[r2SCAN+rVV10] Li2MgSe2 (P3m1): modulus of rigidity = 8 GPa, Young's modulus of elasticity = 23 GPa